Simulation summary

We ran PBEsol on CaO2Zn(11-20) surface (R-3m, rhombohedral) (4.8-Å-thick slab) and found that its EA is 2.96 eV.